Simulation summary

compound & symmetry & case & functional & rigidity modulus [GPa] & tensile modulus [GPa] \\
\hline
CuS4Ta2 & P3m1 & - & r2SCAN+rVV10 & 40 & 101 \\
O4Se3Sm4 & Amm2 & - & r²SCAN & 36 & 95 \\
NiO5Ti2 & Cmcm & - & r²SCAN & 74 & 196 \\
C5MoTi4 & P63/mmc & - & r²SCAN & 208 & 502 \\
B2 MgSc & - & - & r²SCAN & 32 & 79 \\
ordered MgTe0.5S0.5 & I-42d & - & r2SCAN+rVV10 & 16 & 44 \\
LaRhIn & P-62m & no spin & r²SCAN & 25.2 & 69.2 \\
Ba4Fe4O11 & P1 & - & r2SCAN+U & 54 & 139 \\
LuNd2Os2 & Immm & - & r²SCAN & 28 & 76 \\
BCNa & P63/mmc & - & r²SCAN & 119 & 280 \\
Ge3Y5 & P63/mcm & - & r²SCAN & 55 & 133 \\
elpasolite CLYC & Fm-3m & - & r2SCAN+rVV10 & 15 & 37 \\
Cu2O3Sr & Cmmm & - & r2SCAN+U & 52 & 134 \\
Ni2O5Sr3 & Immm & - & r²SCAN & 76 & 188 \\
Ta2Al4C5 & R-3m & - & r²SCAN & 153.2 & 374 \\
hexagonal La2O3 & P-3m1 & - & r2SCAN+U & 43 & 115 \\